Computed values

According to r2SCAN ΔSCF on HSE06 geometries, an O atom (bonded to 2 Si at 1.64 to 1.69 Å with an angle of 144°; 3.4 Å from the defect's centre; 1.2 Å into the amorphous SiO2 from the Si/SiO2 interface at the channel's lower face) at a Si dangling bond (backed by three Si) (charge 0; spin moment 1 μB; 0.5 Å into the Si from the Si/SiO2 interface at the channel's lower face) in a stack of HfO2/nitrided SiO2/Si(001) (remark: atoms' shifts narrowly missed their lab check; one small model of the interface; the mean of any spin-split line) has a core-level O 1s binding-energy shift (relative to the same atom without the defect) of -0.01 eV.
At the r2SCAN on r2SCAN+rVV10 geometries level, one N2 molecule in sp²-bonded amorphous BN (bottleneck of the migration path in one cell (ring of 9 B, 9 N), centred 2.13 Å from the nearest unperturbed host atom, with a shortest contact of 2.48 Å between N and N) (remark: not checked against measurements; the glass is a bond-switching model; for the intact gas, which may also react with the glass) shows a barrier to permeation (highest point of the easiest path through the glass, relative to the free gas) of 1.49 eV and a barrier to diffusion (highest point of the easiest path through the glass, relative to the lowest site) of 1.32 eV.
At the r2SCAN meta-GGA level, the Al_Zn–V_Zn pair in wurtzite zinc(II) oxide (in the q = -1 charge state) (remark: such values missed their lab check, which had only other elements) shows an initial-state Zn 2p binding-energy shift from the perfect crystal (mean over 2 atoms 2.7 Å from the defect's centre) of -0.42 eV, an initial-state Zn 2p binding-energy shift from the perfect crystal (one atom 2.8 Å from the defect's centre) of -0.43 eV, an initial-state Zn 2p binding-energy shift from the perfect crystal (one atom 3.5 Å from the defect's centre) of -0.64 eV, an initial-state Zn 2p binding-energy shift from the perfect crystal (one atom 3.6 Å from the defect's centre) of -0.65 eV, an initial-state Zn 2p binding-energy shift from the perfect crystal (mean over 2 atoms 4.2 Å from the defect's centre, the lower in value of 2 sorts there) of -0.66 eV and an initial-state Zn 2p binding-energy shift from the perfect crystal (one atom 4.2 Å from the defect's centre, the higher in value of 2 sorts there) of -0.05 eV.
According to r2SCAN meta-GGA, Al_Ru substitutional defect at the coincidence-site interface of RuAl(110) and Ta-terminated WC-structured TaN(0001) (1 antisite/1.51 nm², 6:10 surface-cell match, twist angle 24.7°, strain in TaN of 1.6% and -0.5%) (remark: not checked against measurements; an idealized interface, with no sites tried inside the TaN) has a segregation energy from a substitutional site in bulk RuAl (negative if bound) (most stable site) of 0.09 eV.
At the r2SCAN+rVV10 on r2SCAN geometries level, cleavage through a sheet of S on Cu sites in the (111) plane of copper (Cu) [No. 225] (S coverage 4.52 atoms nm⁻² or 1 per 4 primitive 1×1 cells, no net cell charge, cleavage through a 2.06 Å interlayer gap) (remark: the same calculation in r2SCAN missed its lab check) shows a change in the relaxed work of separation per S atom (its segregation energy from the crystal to the new surface, negative if it embrittles) of -1.51 eV and a relative change in the relaxed work of separation (from the pure crystal's) of -29.3 %.
At the PW6B95-D3(BJ)//ωB97X-D3(BJ) level, the gas-phase ligand exchange Ru(MeCp)2 + AlH3 → RuH(MeCp) + AlH2(MeCp) (remark: not checked against measurements) shows a reaction enthalpy at 298 K of 268.4 kJ/mol.
According to r2SCAN meta-GGA, slip by [0001] on (10-10) in GaAs [P63mc] (between atomic planes 2.31 Å apart) has a slip vector length of 6.589 Å.
At the CCSD(T)//ωB97X-D3(BJ) level, the gas-phase dissociation MoMeCl2 → MoCl2 + CH3 (remark: not checked against measurements) shows a bond dissociation energy at 0 K of 2.46 eV.